DFT results

Compound  Space group  Case  Functional  Remark  Result  measured
Ca$_2$In$_2$O$_5$  Ima2, no. 46  $\mathrm{Sn_{In}}$ center (4-fold site), sublattice concentration 1/8  GGA-PBE  doubtful  net spin magnetization integrated over the cell 0.257 Bohr magnetons; maximum atom-resolved spin moment 0.021 Bohr magnetons  -
Mo$_3$Te$_8$W  P$\bar{6}$m2, no. 187  neutral $\mathrm{V_{Te}}$ center (site 2 of 4), simulation box of 36 atoms  GGA-PBEsol  -  net spin magnetization integrated over the cell 2 Bohr magnetons; maximum atom-resolved spin moment 0.751 Bohr magnetons  -
AlAs$_5$Ga$_4$  I$\bar{4}$, no. 82  (100) facet, t$_{film}$ = 18.2 Å  PBE0@PBE  -  E$_{vac}$ − E$_{VBM}$ 5.05 eV  -
Co$_2$HfSb$_2$Ti  R3m, no. 160  neutral $\mathrm{Co_{Hf}}$ center, simulation box of 24 atoms  HSE  -  calculated largest spacing between adjacent energy levels near the Fermi level 0.658 eV; calculated energy gap between occupied and unoccupied states 0.658 eV; net spin magnetization integrated over the cell 5 Bohr magnetons; maximum atom-resolved spin moment 2.230 Bohr magnetons  -
B$_2$FeNi  Amm2, no. 38  $\mathrm{Co_{Fe}}$ center, 25% Co substitution  WC  -  electronic density of states near the Fermi level (within about 0.4 eV) 0.446 states/eV per atom; spin polarization P close to the Fermi level -3.51 %; net spin magnetization integrated over the cell 3.057 Bohr magnetons; maximum atom-resolved spin moment 1.240 Bohr magnetons  -
LaLuNa$_2$O$_4$  I$\bar{4}$m2, no. 119  -  RPBE  -  cell volume per atom 15.2 Å³/atom  -
MgCd3Zn4O8  P3m1  -  MACE-MPA-0 (machine-learned potential)  -  polycrystalline shear modulus in the Voigt-Reuss-Hill approximation 29.12 GPa; modulus of elasticity (Hill average) 80.06 GPa; elastic modulus C$_{11}$ 145.1 GPa; elastic modulus C$_{12}$ 86.00 GPa; elastic modulus C$_{13}$ 81.56 GPa; elastic modulus C$_{33}$ 169.4 GPa  -
As$_5$Ga$_4$In  R3m, no. 160  (11$\bar{2}$0) facet, t$_{film}$ = 4.1 Å  GGA-PBE  -  conduction band minimum below the vacuum level 3.70 eV  -
B$_2$P$_2$Ta$_3$W$_3$  Amm2, no. 38  -  PET-OMAD-S (machine-learned potential)  -  formation energy per atom -0.49 eV atom⁻¹  -
PtSSe$_3$Sn  P3m1, no. 156  neutral $\mathrm{Sn_{Se}}$ center (site 3 of 3), supercell size: 24 atoms, reference: pure elements  PET-OMAD-S (machine-learned potential)  doubtful: it includes the strain energy of another functional's geometry  formation energy 0.36 eV  -
Mg$_5$O$_7$Zn$_2$  C2/m, no. 12  (100) facet, t$_{film}$ = 9.4 Å  rigid-ion Morse (force field)  -  surface energy per unit area 1.46 J m⁻²  -
rutile GeO2  P42/mnm  Bi substituting for Ge, 1 in 8  GGA-PBEsol  -  unit cell dimension a 4.532 Å; unit cell dimension c 2.969 Å; average distance from the dopant site to its 6 nearest neighbors 2.133 Å; atomic volume change ΔΩ/Ω$_0$ 7.840 %  -
Al4N3P  Pm  C substituting for N (site 1 of 3), under +1.5% of biaxial strain in the (001) plane (on the ordered crystal's own axes), 1 in 12  MACE-MPA-0 (machine-learned potential)  -  substitutional energy 2.80 eV  -
HfN$_4$Zr$_5$  Pm, no. 6  -  PET-MAD-S 1.6 (machine-learned potential)  -  transverse wave speed c$_T$ in a polycrystalline solid 3.480 km s⁻¹; θ$_D$ from the mean sound velocity 469.0 K  -
CaCdH$_4$O$_4$  P2/m, no. 10  ultrathin sheet, 3 monolayers  SevenNet-0+D3(BJ) (machine-learned potential)  -  cleavage energy E$_{cl}$ 0.42 J m⁻²  -
FeSe  P4/nmm, no. 129  ultrathin sheet, 1L  DFT-LDA  doubtful  electronic density of states near the Fermi level (within about 0.2 eV) 0.704 states/eV per atom  -
wurtzite AlAs  P6$_3$mc, no. 186  (10$\bar{1}$0) facet, t$_{film}$ = 10.4 Å  HSE03  -  conduction band minimum below the vacuum level 3.66 eV  AlAs (F-43m): electron affinity = 3.5 eV (300 K)
2H-Ag  -  (0001) facet, t$_{film}$ = 19.1 Å  SevenNet-0 (machine-learned potential)  -  surface energy per unit area 0.72 J m⁻²  Ag (Fm-3m): mean surface energy = 1.1 J/m² (at the melting point)
Ge$_2$O$_8$TiZr  Immm, no. 71  -  HSE06+D3(BJ)  doubtful: it includes the strain energy of another functional's geometry  energy relative to the composition-weighted average of TiGeO$_4$ and ZrGeO$_4$ in their Cmmm forms 7.821 meV per atom  -
Ba5SrGaBiO2  Pmm2  -  r²SCAN+rVV10  -  electronic density of states near the Fermi level (within about 0.4 eV) 0.322 states/eV per atom  -
beta-N$_4$Si$_3$  P6$_3$/m, no. 176  $\mathrm{B_{Si}}$ center, 16.7% B substitution  AM05  doubtful: the moment doesn't fit the electron count, so bands are partly filled on this k-mesh  net spin magnetization integrated over the cell 0.541 Bohr magnetons; maximum atom-resolved spin moment 0.174 Bohr magnetons  -
ZrVWC2  R3m  (11-20) surface, 9.3 Å film  r²SCAN  -  electronic density of states near the Fermi level (within about 0.2 eV) 0.599 states/eV per atom  -
Ag$_2$BrCl  Imma, no. 74  $\mathrm{Pb_{Ag}}$ center (next to 2 Br and 4 Cl), sublattice concentration 1/16  GGA-PBE  -  substitutional energy -0.07 eV  -
CuIn$_5$Se$_8$  F$\bar{4}$3m, no. 216  -  r²SCAN  -  unit cell dimension a 11.27 Å  -
C15 Mo$_2$Zr  -  $\mathrm{W_{Zr}}$ center, sublattice concentration 1/8  PET-MAD-S 1.6 (machine-learned potential)  -  substitutional energy 1.45 eV  -
HfVN2  Pmmn  (001) surface, 10.2 Å film  r²SCAN  -  calculated bandgap 0.00 eV  -
Bi$_4$NbTa$_3$  C2, no. 5  -  GGA-PBEsol  -  electronic density of states near the Fermi level (within about 0.4 eV) 0.345 states/eV per atom; energy relative to the composition-weighted average of NbBi and TaBi in their I41md forms -1.549 meV per atom  -
MgZnO2  P-3m1  neutral O vacancy (next to 6 Zn), 48-atom cell  HSE06@PBE  -  calculated largest spacing between adjacent energy levels near the Fermi level 1.934 eV; calculated energy gap between occupied and unoccupied states 1.934 eV  Mg0.5Zn0.5O (alloy): band gap = 4.5 eV (film)
Ge$_3$LaRh  I4mm, no. 107  (100) facet, t$_{film}$ = 4.4 Å  r²SCAN  -  electronic density of states near the Fermi level (within about 0.2 eV) 0.637 states/eV per atom  -
O$_4$SiSn  C2, no. 5  (100) facet, t$_{film}$ = 10.0 Å  GGA-PBEsol  doubtful: it includes the strain energy of another functional's geometry  surface energy per unit area 1.36 J m⁻²  -
tetragonal ordered SbOBr₀.₅I₀.₅  P4mm  -  GLLB-SC  -  conduction-band effective mass 0.38 m₀  -
niningerite (MgS)  -  (001) facet, t$_{film}$ = 10.4 Å  GGA-PBEsol  -  surface energy per unit area 0.49 J m⁻²  -